Calculated properties

When unstrained Ga2Te3 (sphalerite, F-43m) is measured, the density is 5.75 g/cm³. With r²SCAN, we obtain for Ga<sub>2</sub>Te<sub>3</sub> (I4<sub>1</sub>md, no. 109) (biaxially strained by +1.5% in the (001) plane) a lattice parameter a of 7.863 Å, a c of 11.83 Å, a crystallographic density D<sub>x</sub> of 4.742 g/cc, a mean nearest-neighbor separation of 2.612 Å, a distance from tellurium to the closest atom in its first coordination shell of 2.597 Å and a distance from Te to its farthest first-shell neighbor of 2.696 Å.
Calculations on Sr<sub>2</sub>Au<sub>2</sub>ZnSi<sub>5</sub> (Amm2, no. 38) with PET-OMat-S (machine-learned potential) yield a Hill shear modulus of 29.15 GPa, a polycrystalline Young's modulus (Hill) of 76.77 GPa, a highest Γ-point phonon frequency of the simulation cell of 346.2 cm-1, a mixing energy relative to SrAuZn<sub>3</sub> and SrAuSi<sub>3</sub> in the I4mm structure of 19.45 meV atom⁻¹, a polycrystalline Poisson's ratio ν (Hill average) of 0.317 and a longitudinal wave velocity of the polycrystalline aggregate of 4.127 km/s.
Calculations on SrMg<sub>3</sub>Pd<sub>2</sub> (P6/mmm, no. 191) with PBEsol yield a B<sub>0</sub> of 57 GPa.
Calculations on W<sub>2</sub>CuPt (Pmmm, no. 47) with r²SCAN yield a density of states within about 0.2 eV of the Fermi energy of 0.499 states/eV per atom, an average Fermi velocity of 5.215 10⁵ m/s, an intraband plasma frequency ω<sub>p</sub> (isotropic average) of 5.783 eV and a ρ × λ (directional average) of 10.14 10⁻¹⁶ Ω m².